Task: estimate the optB88-vdW result for an I atom occupying a Se lattice site (site 1 of 4) in Pt3Se4Te2 in P3m1 (on 1 of 16 sublattice sites).
Answer: electronic density of states near the Fermi level (within about 0.4 eV) 0.331 states/eV per atom

Task: estimate the PET-MAD-S 1.6 (machine-learned potential) result for neutral interstitial H in Sn3HfO8 in Cmmm (24-atom cell, μ_i = μ_i(pure element)).
Answer: ΔE_f 0.41 eV

Q: What does PET-OMat-S (machine-learned potential) give for Bi3Pd2Ru in R-3c?
A: The polycrystalline shear modulus in the Voigt-Reuss-Hill approximation is 31.70 GPa, the polycrystalline Young's modulus (Hill) is 85.25 GPa, the C11 is 126.2 GPa, the C12 is 85.58 GPa, the C13 is 63.67 GPa and the C33 is 145.5 GPa.

Task: estimate the DFT-PBE result for a C atom occupying a N lattice site in alpha-GaN (on 1 of 18 sublattice sites).
Answer: length of lattice vector a 3.224 Å, length of lattice vector c 5.273 Å, mean distance between the dopant and its 4 nearest neighbours 1.979 Å and ΔV_atom/V_atom 0.651 %

Q: What does PET-OMat-S (machine-learned potential) give for MoSi3C4 in P-43m (remark: not the ground state)?
A: The cell volume per atom is 11.2 Å3/atom.

Q: What does DFT (r2SCAN) give for the GeSb2Se2Te2(10-11) surface in R-3m (film thickness 10.6 Å)?
A: The nearest-neighbor distance averaged over all atoms is 2.711 Å, the distance between the top and bottom atomic planes of the slab is 11.40 Å and the shortest interatomic distance d_min is 2.496 Å.

Task: estimate the PBE+D3(BJ) result for InGaSe2 in P63mc.
Answer: calculated widest gap in the density of states around E_F 0.391 eV and calculated energy separation between the highest filled and lowest empty states 0.391 eV

Task: estimate the DFT-PBEsol result for the (110) surface plane of marshite (CuI) (film thickness 14.8 Å).
Answer: electron affinity χ 3.13 eV
Experiment gives CuI (F-43m) an electron affinity of 3 eV.

Task: estimate the DFT-PBEsol result for a neutral O vacancy defect (next to 1 W) in WMoPb2O8 in I-4 (24-atom cell, μ_i = μ_i(pure element)).
Answer: ΔE_f 4.99 eV

Q: What does DFT-PBEsol give for VTiO4 in Pmn21?
A: The largest local spin magnetic moment μ_spin is 0.627 Bohr magnetons.

Q: What does PBE+D3 give for SiS2 in P21/c?
A: The calculated minimum direct band gap is 3.132 eV.

Q: What does DFT-PBEsol give for ThSbTe in P4/nmm?
A: The electronic density of states near the Fermi level (within about 0.2 eV) is 0.497 states/eV per atom.